Simulation summary

Crystal  Symmetry  Case  Functional  Result
Hf2ZrS4Se2  C2/m, #12  -  PBE+D3(BJ)  bulk elastic modulus 38 GPa
sodium carbide  I41/acd, #142  -  HSE06@PBE  computed band gap 4.6 eV
LiCu2P2  I4/mmm, #139  neutral Cu_P defect, 25-atom supercell, referenced to the pure elements  PET-OMAD-S (machine-learned potential)  defect formation enthalpy ΔHf 1.3 eV
Mg2SnS3  P-3m1, #164  (10-10) surface plane, thickness t = 13.1 Å  HSE06@PBE  computed band gap 1.7 eV